DFT results

formula; symmetry; case; method; result
titanium monosulphide; P-6m2, No. 187; Au_Ti, substitution level 1/18; DFT-PBEsol; mean density of states in a window of roughly ±0.4 eV centred on EF 0.406 states/eV per atom
K2TcCl6; -; (111) film, about 11 Å thick; DFT-PBEsol; work function φ 5.23 eV
Cd3Hg2S2Te3; R3m; (11-20) surface, 8.8 Å film; DFT (r2SCAN); "average nearest-neighbor distance 2.634 Å; film thickness measured between the outermost atomic centers 7.593 Å; shortest nearest-neighbor distance 2.479 Å"
SnGe2Si3N8; R3m, No. 160; v_Si[0], 28 atoms per supercell; mBEEF; "theoretical largest gap near EF 2.029 eV; theoretical highest occupied to lowest unoccupied eigenvalue gap 0.000 eV"